First-principles data

Compound, Symmetry, Method, Result
layered perovskite K2O7SrTa2, -, r²SCAN, density 6.16 g/cc; energy relative to the most stable decomposition products -63 meV per atom; cohesive energy (E_coh) 6.28 eV/atom
As2Cu4K, R-3m, r²SCAN, density 5.91 g/cc; energy relative to the most stable decomposition products -19 meV per atom; cohesive energy (E_coh) 3.39 eV/atom; N(EF) 0.27 per eV per atom
NaTiF5, P21/c, r2SCAN+rVV10, G 15.9 GPa; Young modulus 40.6 GPa
Ba2LuO6Pa, Fm-3m, GGA-PBE, E_f -3.3 eV/atom